According to r2SCAN on HSE06 geometries, oxygen at a substitutional site adjacent to oxygen at a substitutional site in diamond (C) (charge -1, spin 1/2, about Cs symmetry, nucleus: C with 4 C at 1.53 to 1.55 Å, 2.33 Å from the atom with the most spin, mean of 2 alike) (remark: in a test radical the isotropic part was over 25% off the all-electron value) has an isotropic ¹³C hyperfine coupling constant of 44.6 MHz and an anisotropic ¹³C HFC A$_{aniso}$ (A∥ = A$_{iso}$ + 2A_aniso) of 3.99 MHz.

According to DD-PBE0 on HSE06 geometries, chlorine at the carbon position adjacent to titanium at the silicon position in 4H-SiC (space group No. 186) (4H polytype, charge -1, spin 1, on the quasi-cubic site of C and the quasi-cubic site of Si, about Cs symmetry, nucleus: C with 4 Si at 1.87 to 1.89 Å, 4.04 Å from the atom with the most spin, mean of 2 alike) has an isotropic ¹³C hyperfine coupling constant of 8.80 MHz, an anisotropic ¹³C HFC A$_{aniso}$ (A∥ = A$_{iso}$ + 2A_aniso) of 0.46 MHz and a site spin magnetisation (Voronoi-cell integration) of 0.011 electrons.